Task: estimate the r2SCAN+rVV10 result for Pb₂Al₂Te₅ in P3̄m1, no. 164.
Answer: mean atomic volume 33.8 A^3/atom